Simulation summary

Al3La2Pd in P63/mmc by r²SCAN -> absolute value of eQV_zz/h at the palladium nucleus 14.5 MHz, maximum palladium nuclear quadrupole resonance (NQR) frequency 4.34 MHz, EFG Vzz (Al) 1.53 ×10²¹ V/m², asymmetry parameter η of the Al EFG tensor 0.56, absolute value of eQV_zz/h at the aluminum nucleus 5.43 MHz, maximum aluminum nuclear quadrupole resonance (NQR) frequency 1.54 MHz
C14H14MnN2O5S2 in C2/c by r2SCAN+rVV10 -> absolute value of eQV_zz/h at the manganese nucleus 20.6 MHz, maximum manganese nuclear quadrupole resonance (NQR) frequency 6.16 MHz, EFG Vzz (S) -21.8 ×10²¹ V/m², asymmetry parameter η of the S EFG tensor 0.85, absolute value of eQV_zz/h at the sulfur nucleus 36.6 MHz, maximum sulfur nuclear quadrupole resonance (NQR) frequency 20.4 MHz
Al2CaGa6 in Immm by r²SCAN -> absolute value of eQV_zz/h at the aluminum nucleus 3.60 MHz, maximum aluminum nuclear quadrupole resonance (NQR) frequency 1.08 MHz
C8H10N4NiO6S2 in P-1 by r2SCAN+rVV10 -> absolute value of eQV_zz/h at the sulfur nucleus 34.6 MHz, maximum sulfur nuclear quadrupole resonance (NQR) frequency 17.7 MHz
CaLa2In in P4/mmm by r²SCAN -> absolute value of eQV_zz/h at the lanthanum nucleus 61.2 MHz, maximum lanthanum nuclear quadrupole resonance (NQR) frequency 13.1 MHz, EFG Vzz (In) -1.39 ×10²¹ V/m², asymmetry parameter η of the In EFG tensor 0.00, absolute value of eQV_zz/h at the indium nucleus 26.0 MHz, maximum indium nuclear quadrupole resonance (NQR) frequency 4.33 MHz
F4GeMn in Pmn21 by r2SCAN+U -> absolute value of eQV_zz/h at the germanium nucleus 77.1 MHz, maximum germanium nuclear quadrupole resonance (NQR) frequency 12.8 MHz
AsBaFMn in P4/nmm by r²SCAN -> absolute value of eQV_zz/h at the manganese nucleus 17.1 MHz, maximum manganese nuclear quadrupole resonance (NQR) frequency 5.14 MHz, EFG Vzz (As) -2.29 ×10²¹ V/m², asymmetry parameter η of the As EFG tensor 0.00, absolute value of eQV_zz/h at the arsenic nucleus 17.2 MHz, maximum arsenic nuclear quadrupole resonance (NQR) frequency 8.60 MHz
GaH2K in Cmcm by r²SCAN -> absolute value of eQV_zz/h at the gallium nucleus 17.7 MHz, maximum gallium nuclear quadrupole resonance (NQR) frequency 9.00 MHz, EFG Vzz (H) 0.81 ×10²¹ V/m², asymmetry parameter η of the H EFG tensor 0.01, absolute value of eQV_zz/h at the hydrogen nucleus 0.056 MHz, maximum hydrogen nuclear quadrupole resonance (NQR) frequency 0.042 MHz
Zr2Zn15Al2 in R-3m by r²SCAN -> absolute value of eQV_zz/h at the aluminum nucleus 6.66 MHz, maximum aluminum nuclear quadrupole resonance (NQR) frequency 2.00 MHz
AlBa2In3Mg4 in P-4m2 by r²SCAN -> absolute value of eQV_zz/h at the aluminum nucleus 7.84 MHz, maximum aluminum nuclear quadrupole resonance (NQR) frequency 2.35 MHz
CaGeZn in Pnma by r²SCAN -> absolute value of eQV_zz/h at the zinc nucleus 9.75 MHz, maximum zinc nuclear quadrupole resonance (NQR) frequency 2.92 MHz, EFG Vzz (Ge) -4.11 ×10²¹ V/m², asymmetry parameter η of the Ge EFG tensor 0.99, absolute value of eQV_zz/h at the germanium nucleus 19.5 MHz, maximum germanium nuclear quadrupole resonance (NQR) frequency 2.98 MHz
La2Au4InGe3 in P-4m2 by r²SCAN -> absolute value of eQV_zz/h at the indium nucleus 225 MHz, maximum indium nuclear quadrupole resonance (NQR) frequency 37.5 MHz
Ba2Cl2MgO2 in I4/mmm by r²SCAN -> absolute value of eQV_zz/h at the magnesium nucleus 19.9 MHz, maximum magnesium nuclear quadrupole resonance (NQR) frequency 5.98 MHz, EFG Vzz (O) -2.34 ×10²¹ V/m², asymmetry parameter η of the O EFG tensor 0.72, absolute value of eQV_zz/h at the oxygen nucleus 1.45 MHz, maximum oxygen nuclear quadrupole resonance (NQR) frequency 0.402 MHz
Bi3Pt4SbSr2 in P-4m2 by r2SCAN+rVV10 -> absolute value of eQV_zz/h at the antimony nucleus 131 MHz, maximum antimony nuclear quadrupole resonance (NQR) frequency 39.3 MHz
ZrTiSbAs in P-3m1 by r²SCAN -> absolute value of eQV_zz/h at the titanium nucleus 7.55 MHz, maximum titanium nuclear quadrupole resonance (NQR) frequency 1.62 MHz, EFG Vzz (Sb) -4.71 ×10²¹ V/m², asymmetry parameter η of the Sb EFG tensor 0.00, absolute value of eQV_zz/h at the antimony nucleus 61.9 MHz, maximum antimony nuclear quadrupole resonance (NQR) frequency 18.6 MHz
LaNaO12P4 in P21/c by r²SCAN -> absolute value of eQV_zz/h at the lanthanum nucleus 48.7 MHz, maximum lanthanum nuclear quadrupole resonance (NQR) frequency 9.65 MHz
Cs3Sb2I6Cl3 in P-3m1 by r2SCAN+rVV10 -> absolute value of eQV_zz/h at the iodine nucleus 861 MHz, maximum iodine nuclear quadrupole resonance (NQR) frequency 258 MHz, EFG Vzz (Cl) 12.0 ×10²¹ V/m², asymmetry parameter η of the Cl EFG tensor 0.03, absolute value of eQV_zz/h at the chlorine nucleus 23.7 MHz, maximum chlorine nuclear quadrupole resonance (NQR) frequency 11.9 MHz
CCoMgSc2 in P4/mmm by r²SCAN -> absolute value of eQV_zz/h at the magnesium nucleus 5.70 MHz, maximum magnesium nuclear quadrupole resonance (NQR) frequency 1.71 MHz, EFG Vzz (Co) -4.26 ×10²¹ V/m², asymmetry parameter η of the Co EFG tensor 0.00, absolute value of eQV_zz/h at the cobalt nucleus 43.3 MHz, maximum cobalt nuclear quadrupole resonance (NQR) frequency 9.28 MHz
AuCuHf in I4mm by r²SCAN -> absolute value of eQV_zz/h at the copper nucleus 7.50 MHz, maximum copper nuclear quadrupole resonance (NQR) frequency 3.75 MHz
CdPbS2 in R-3m by r²SCAN -> absolute value of eQV_zz/h at the sulfur nucleus 0.385 MHz, maximum sulfur nuclear quadrupole resonance (NQR) frequency 0.192 MHz
CoF2·2H2O in P-1 by r2SCAN+U+rVV10 -> absolute value of eQV_zz/h at the oxygen nucleus 9.32 MHz, maximum oxygen nuclear quadrupole resonance (NQR) frequency 2.64 MHz, EFG Vzz (F) -3.88 ×10²¹ V/m², asymmetry parameter η of the F EFG tensor 0.48
Ag3MgSr2Zn4 in P-4m2 by r²SCAN -> absolute value of eQV_zz/h at the magnesium nucleus 2.88 MHz, maximum magnesium nuclear quadrupole resonance (NQR) frequency 0.865 MHz
MnNi14Sb in P4/mmm by r²SCAN -> absolute value of eQV_zz/h at the antimony nucleus 30.0 MHz, maximum antimony nuclear quadrupole resonance (NQR) frequency 9.00 MHz
Rb3KTl4Cl8 in R-3m by r2SCAN+rVV10 -> absolute value of eQV_zz/h at the potassium nucleus 0.321 MHz, maximum potassium nuclear quadrupole resonance (NQR) frequency 0.160 MHz
CoO6TeTi in P-31c by r2SCAN+U -> absolute value of eQV_zz/h at the titanium nucleus 18.4 MHz, maximum titanium nuclear quadrupole resonance (NQR) frequency 3.95 MHz, EFG Vzz (Te) 2.46 ×10²¹ V/m², asymmetry parameter η of the Te EFG tensor 0.00, EFG Vzz (O) 9.69 ×10²¹ V/m², asymmetry parameter η of the O EFG tensor 0.66
In4Sn4Sr in P42/nmc by r²SCAN -> absolute value of eQV_zz/h at the indium nucleus 128 MHz, maximum indium nuclear quadrupole resonance (NQR) frequency 20.2 MHz, EFG Vzz (Sn) -9.26 ×10²¹ V/m², asymmetry parameter η of the Sn EFG tensor 0.75
AuNiO2 in P63/mmc by r2SCAN+U -> absolute value of eQV_zz/h at the oxygen nucleus 3.82 MHz, maximum oxygen nuclear quadrupole resonance (NQR) frequency 1.15 MHz
Ca8Sb4H2O in I4/mmm by r²SCAN -> absolute value of eQV_zz/h at the hydrogen nucleus 0.0006 MHz, maximum hydrogen nuclear quadrupole resonance (NQR) frequency 0.0004 MHz
C3H7CoNO7 in P212121 by r2SCAN+U+rVV10 -> absolute value of eQV_zz/h at the cobalt nucleus 105 MHz, maximum cobalt nuclear quadrupole resonance (NQR) frequency 22.5 MHz
Cl8CoCsFe2 in P-1 by r2SCAN+U+rVV10 -> absolute value of eQV_zz/h at the cobalt nucleus 84.8 MHz, maximum cobalt nuclear quadrupole resonance (NQR) frequency 18.1 MHz, EFG Vzz (Fe) 10.6 ×10²¹ V/m², asymmetry parameter η of the Fe EFG tensor 0.37
CsK(SH)2 in Pm by r2SCAN+rVV10 -> absolute value of eQV_zz/h at the potassium nucleus 0.638 MHz, maximum potassium nuclear quadrupole resonance (NQR) frequency 0.334 MHz
RbMn2Ti2O7 in Imm2 by r2SCAN+U -> absolute value of eQV_zz/h at the manganese nucleus 47.3 MHz, maximum manganese nuclear quadrupole resonance (NQR) frequency 14.1 MHz, EFG Vzz (Ti) 4.12 ×10²¹ V/m², asymmetry parameter η of the Ti EFG tensor 0.79, absolute value of eQV_zz/h at the titanium nucleus 24.6 MHz, maximum titanium nuclear quadrupole resonance (NQR) frequency 4.92 MHz